Simulation summary

r2SCAN predicts that rhombohedral Al4CeSc3 [R-3m, rhombohedral] has a volume of 20.8 Å³/atom.